* Ba3Al2P4 [Pnma]: HSE theoretical E<sub>g</sub> (direct) 2.00 eV, theoretical E<sub>g</sub> (with SOC) 2.00 eV
* TlSeS2 [P1]: r2SCAN+rVV10 theoretical E<sub>g</sub> (direct) 1.28 eV, theoretical E<sub>g</sub> (with SOC) 0.79 eV